{"compound": "rock-salt lithium chloride", "space_group": "Fm-3m", "system": "under an applied pressure of 2 GPa", "method": "HSE03", "computed band-gap energy [eV]": 8.0, "observed": "LiCl (NaCl structure, Fm-3m) at ambient pressure: band gap 9.5 eV (approximate value)"}
{"compound": "TiTaCu2", "space_group": "Pmmm", "method": "PET-OMat-S (machine-learned potential)", "lowest optical phonon frequency at Γ (imaginary shown as negative) [cm^-1]": 101.7}